Calculated properties

At the r2SCAN level, a Ge dangling bond (backed by three Ge) with added OH near the interface of Al2O3 on Ge(001) (0.3 Å into the Ge from interface 1, the upper (001) face of Ge against Al2O3) (remark: one site in one model; includes a wider rearrangement of the stack; the site was built around H, so may be tight; a lower structure may be missing; the passivant also bonds to other atoms; not checked against measurements) shows an OH dissociation energy to the free OH radical, Fermi level at the valence-band edge of germanium of 2.81 eV, an OH-radical binding energy, positive if bound, Fermi level at the gap center of Ge of 2.94 eV and an OH-radical binding energy, positive if bound, Fermi level at the conduction-band bottom of Ge of 3.07 eV.